Simulation summary

[HSE] GaN, Ca incorporated on the Ga sublattice (Ca_Ga), charge +1, spin 1, about Cs symmetry, nucleus: N with 3 Ga at 1.96 to 1.98 Å and 1 Ca at 2.26 Å, with the most spin, mean of 2 alike: smallest-magnitude principal value of the ¹⁴N hyperfine tensor = -4.19 MHz, ¹⁴N principal hyperfine coupling constant (middle by magnitude) = -4.21 MHz, A(¹⁴N) principal value (largest in magnitude) = 48.5 MHz, core-polarization contribution to the ¹⁴N isotropic hyperfine coupling constant = -17.9 MHz
[HSE] AlN, C–C complex (C_N–C_N), charge +3, spin 1/2, about Cs symmetry, nucleus: N with 4 Al at 1.85 to 1.90 Å, 3.33 Å from the atom with the most spin: smallest-magnitude principal value of the ¹⁴N hyperfine tensor = 3.21 MHz, ¹⁴N principal hyperfine coupling constant (middle by magnitude) = 3.27 MHz, A(¹⁴N) principal value (largest in magnitude) = 7.20 MHz, core-polarization contribution to the ¹⁴N isotropic hyperfine coupling constant = -1.18 MHz